DFT results

At the PBE level, cubic LaLi2In in Fm-3m, cubic (under 0.5 GPa pressure) shows an electronic density of states near the Fermi level (within about 0.2 eV) of 0.290 states/eV per atom and an average Fermi velocity of 3.729 10⁵ m/s.
According to PET-OMat-S+D3(BJ) (machine-learned potential), trigonal Be2PI in P3m1, trigonal (in the Be2AsI lattice) has a bulk modulus of 27 GPa.
According to PET-OMAD-S (machine-learned potential), InAlSb2 in P3m1 (+2% uniaxial strain along [11-20]) has a minimum optical phonon frequency ω_min at the Γ point (imaginary modes negative) of 37.27 cm-1.
At the r2SCAN level, orthorhombic GaAl2N3 in C222, orthorhombic shows a volume per atom of 11 Å3/atom.